Calculations on the reaction Ru(C6H6)(chd)* → Ru(cyclo[CCHCHCHCHCH])(chd)* + H* on Ru(0001) precovered with 7.5 O per nm² (1.59 nm² cell, chd: 1,3-cyclohexadiene) with RPBE//rev-vdW-DF2 (remark: the barrier may be too high, as the path starts above the reactants' lowest state) yield an energy of the transition state less that on the clean surface, both relative to the gas of 0.74 eV.
Calculations on the reaction MoH2Cp2* → MoH2(Cp)* + (Cp)* on Mo(110) precovered with 1.7 (Cp) per nm² (1.75 nm² of surface per periodic cell) with optB88-vdW//rev-vdW-DF2 (remark: the same calculation in rev-vdW-DF2 missed its lab check on clean surfaces' barriers; the barrier may be far too high, as the path may not begin at the reactant's lowest pose; the clean surface was searched harder than the layer; the clean surface's value is doubtful) yield an energy of the transition state less that on the clean surface, both relative to the gas of 1.11 eV.